Calculated properties

Formula	Space group	System	experiment	Theory	Remark	Result
Y4SeS2	R-3m	phosphorus incorporated on the sulfur sublattice, substituted fraction x = 1/8	-	hybrid DFT (HSE06)	-	density of states within about 0.4 eV of the Fermi energy 0.422 states/eV per atom
AlN	F-43m	-	band gap 5.34 eV (zinc blende, indirect)	PBEsol+D3(BJ)	-	calculated largest gap near EF 3.181 eV; calculated energy separation between the highest filled and lowest empty states 3.181 eV
Ni2Pt3Ti5Ge5	C2	phosphorus incorporated on the germanium sublattice (site 1 of 3), substituted fraction x = 1/10	-	SOGGA	doubtful: it includes the strain energy of another functional's geometry	substitution energy E_sub 0.12 eV
Y6PAs5	C2/m	zirconium incorporated on the yttrium sublattice (site 1 of 2), substituted fraction x = 1/18	-	DFT-PBEsol	doubtful	density of states within about 0.4 eV of the Fermi energy 0.149 states/eV per atom
CuHf3(110)	P4/mmm	film 11.0 angstroms in thickness	-	WC	doubtful: it includes the strain energy of another functional's geometry	surface energy 1.94 J/m^2
Au2YMg2(100)	I4/mmm	film 6.1 angstroms in thickness	-	DFT-PBEsol	-	surface energy 1.05 J/m^2
Pt2Mo3Nb3	R32	-	-	AM05	doubtful: it includes the strain energy of another functional's geometry	heat of formation -0.26 eV/atom
SnHfGe2O8	Cmmm	-	-	DFT-PBEsol	-	reciprocal of the direction-averaged inverse hole effective mass 1.537 m0; G_VRH 109.2 GPa; VRH-averaged elastic modulus E 280.8 GPa; Poisson's ratio (Hill) 0.285; polycrystalline longitudinal sound velocity 7.082 km s⁻¹